Simulation summary

With hybrid DFT (HSE06), we obtain for the $\mathrm{C_{i}}$–$\mathrm{Sn_{Si}}$ complex in silicon-I (in its lowest form at each charge) a change in defect formation energy at -1.5% volumetric strain under hydrostatic deformation, charge state -1, Fermi level at the VBM of 166 meV, a change in defect formation energy at +1.5% volumetric strain under hydrostatic deformation, charge state -1, Fermi level at the VBM of -164 meV, a strain-induced shift in formation energy for the lowest-energy defect orientation, uniaxial stress along [110], -1% strain, q = -1, E$_F$ = E$_{VBM}$ of -146 meV and a strain-induced shift in formation energy for the lowest-energy defect orientation, uniaxial stress along [110], +1% strain, q = -1, E$_F$ = E$_{VBM}$ of -163 meV.
With DD-PBE0, we obtain for F on O's site in amorphous InGaZnO4 (at an O site originally bonded to Ga at 1.83 Å, Zn at 1.93 Å, Zn at 1.96 Å) (remark: a learned potential made the glass; not checked against measurements; one site in one model) an energy of reaction of ½F$_2$ with the oxygen vacancy of charge 0 to give a filled site of charge +1 (Fermi level at the bottom of the conduction band, negative if energetically favourable) of -3.92 eV and an energy of reaction of ½F$_2$ with the oxygen vacancy of charge +2 to give a filled site of charge +1 (Fermi level at the bottom of the conduction band, negative if energetically favourable) of -4.10 eV.
Calculations on the $\mathrm{C_{O}}$ defect in HfO$_2$ (hafnium oxide) in No. 29 (charge +1, spin 1/2, on the O site with 4 Hf at a mean 2.18 Å, about C1 symmetry) with r²SCAN on HSE06 geometries (remark: the electron may be partly the host's own) yield a summed spin population Σρ(C) of 0.64 electrons, a summed spin population Σρ(Hf) of 0.10 electrons and a summed spin population Σρ(O) of 0.25 electrons.
Calculations on the gas-phase dissociative ionization e⁻ + Ni(EtCp)2 → Ni(EtCp)⁺ + EtCp + 2 e⁻ with PBE0-D3(BJ)//ωB97X-D3(BJ) (remark: not checked against measurements; a ground state's spin is unsure) yield a minimum energy thermochemically required for the reaction at 0 K of 10.03 eV.
Calculations on the etch step (*C)2SiF2 + HF(g) → (*C)SiF3 + *CH (HF breaking the Si-C back bond; once the site has reacted with 1 HF) on 4H-SiC(0001):H (1 H per top Si) (0.98 nm² cell) with r²SCAN+rVV10 (remark: on the hexagonally stacked one of this polytype's two terraces) yield a highest occupied orbital energy of the initial slab on the absolute vacuum scale of -6.38 eV, an E$_{LUMO}$ − E$_{vac}$ of the slab before reaction of -3.60 eV and an outward dipole moment of the cell at the TS relative to the unreacted surface of -0.06 e Å.
Calculations on the recoil ejection of F from the surface of α-quartz SiO2(0001) with 9.7 F per nm² (kick along the outward normal to the F atom, which has 1 F-Si bond to the surface and is outermost, 1.44 nm² cell at 0 K, one trajectory after a recoil of 8.681 eV) with r²SCAN molecular dynamics yield a potential energy gain after 5.97 fs of 1.85 eV, a potential energy gain after 13.07 fs of 4.02 eV, a potential energy gain after 22.09 fs of 5.67 eV, a potential energy gain after 33.62 fs of 6.52 eV, a potential energy gain after 47.55 fs of 6.91 eV and a potential energy gain after 63.38 fs of 7.28 eV.
Calculations on an O atom (bonded to 3 Ga and 1 Zn; to 2 Ga and 1 Zn without the defect; 2.59 Å from the defect) at interstitial H (charge -1; as H on metal; nearest metals Ga at 1.7 Å, Ga at 1.7 Å, Ga at 2.8 Å, Ga at 3.1 Å and Zn at 3.3 Å) in a-InGaZnO (In:Ga:Zn = 2:1:1) with LAK on r²SCAN geometries (remark: such values missed their lab check; a learned potential made the glass; usually not the lowest form at this charge) yield a ¹⁷O quadrupolar coupling constant C_Q of -3.65 MHz.
With DFT (r2SCAN), we obtain for a Zn atom (bonded to 4 O at 1.91 to 2.00 Å) in amorphous Ga-Zn oxide (Ga:Zn = 1:1) (defect-free, quenched sample 1) (remark: such values missed their lab check; a learned potential made the glass) a ⁶⁷Zn quadrupole coupling constant (C_Q) of 6.4 MHz and an electric field gradient asymmetry parameter of 0.65.
With r²SCAN on HSE06 geometries, we obtain for P on Si's site in beta-Si3N4 in P63/m (charge -2, spin 1/2, about C1 symmetry, nucleus: Si with 4 N at 1.72 to 1.75 Å, 2.59 Å from the atom with the most spin) (remark: this charge is never the stable one; the isotropic part lacks core polarization) an A$_{iso}$(²⁹Si) of -11.4 MHz and an anisotropic HF interaction constant b for ²⁹Si (defined by A∥ = a + 2b) of -2.24 MHz.
Calculations on gas-phase dissociative attachment (e + Sb(CF$_3$)$_2$ → CF$_3$ + Sb(CF$_3$)⁻) with PBE0-D3(BJ)//ωB97X-D3(BJ) (remark: not checked against measurements) yield a minimum energy thermochemically required for the reaction at 0 K of 0.30 eV.
Calculations on N-precovered (10.9 nm⁻²), Al-terminated θ-CuAl$_2$(001) with adsorbed Al(CH$_3$)$_2$Cl (1.46 nm² cell) with RPBE//rev-vdW-DF2 (remark: the same calculation in rev-vdW-DF2 missed its lab check on clean surfaces; the surface itself rearranges; may include a further rebuilding of the surface; it binds differently on the clean surface) yield an adsorption energy relative to that on the clean surface (positive = destabilized) of -0.73 eV.
With r²SCAN on r²SCAN+rVV10 geometries, we obtain for an N atom (bonded to H and 2 C, and to Cu of the surface) of intact adsorbed HNMe2 on pristine copper (111) substrate (coverage 1.14 per nm²) a ground-state partial charge on N from Bader analysis of -1.16 e, a N Bader charge (core-hole state, incl. hole charge) of -1.20 e and a core-hole-induced increase in the adsorbate's Bader electron count (overestimates CT) of 0.39.
With r²SCAN+rVV10, we obtain for monoclinic (P21/c) HfO2 with Al on 12.5% of the cation sites and compensating vacancies on 3.12% of the O sites, with the dopants clustered on neighbouring sites (stress-free, Hf28Al4O62 cell) a theoretical density of 9.441 g cm⁻³ and an ω$_{eff}$ of the polar phonons of 346 cm⁻¹.
Calculations on a free-standing (011) film of 7 cation layers cut from monoclinic (P21/c) ZrO2 (bare) with r²SCAN on r²SCAN+rVV10 geometries (remark: not checked against measurements) yield a surface formation energy (mean of both faces) of 1.73 J m⁻², an excess energy over the monoclinic bulk crystal (space group P21/c) of 583.8 meV per cation and an absolute difference in E$_{vac}$ between the top and bottom surfaces of 0.39 eV.
Calculations on an ordered monolayer of the alcohol C18H38O (R-OH → RO* + ½ H2, R = octadecyl) on pristine (110) facet of W (3.54 molecules per nm², 1 per cell) with optB88-vdW on rev-vdW-DF2 geometries (remark: this kind of calculation missed its lab check; such changes were mostly too negative; noisy by about 0.05 eV) yield a coating-induced work function change of -1.94 eV.
Calculations on an O vacancy near the interface of amorphous Al2O3 on amorphous InGa3Zn2O8 (1.2 Å into the amorphous Al2O3 from interface 2, at a site bonded to 3 Al) with HISS (remark: one site in one model; shallow levels aren't counted; a nearby site is lower; a lower state of another sort isn't counted; a lower structure may be missing) yield an equilibrium charge state over the entire bandgap of amorphous InGa$_3$Zn$_2$O$_8$ of 2 e.